Formula  Case  Method  Remark  non-dissociative adsorption energy (negative if bound) [eV]
amorphous SiO₂ film surface with an areal OH density of 4.1/nm²  tetrakis(dimethylamido)hafnium adsorbed on a full inhibitor layer of CF3COOH (bound by CF3COOH + OH* → C2O2F3* + H2O; 3.4 per nm²), less one molecule per cell,, surface cell area 1.45 nm²  rev-vdW-DF2//r2SCAN+rVV10  not checked against measurements; one patch of a glass that a learned potential made; the slab has a lower form  -0.59
bare ruthenium(0001)  RuO4 adsorbed on a full inhibitor layer of butanal (bound by butanal → C4H7O* + ½ H2; 3.8 per nm²), less one molecule per cell,, surface cell area 1.57 nm²  optB88-vdW//r2SCAN+rVV10  not checked against measurements; its electronic state is in doubt  -3.85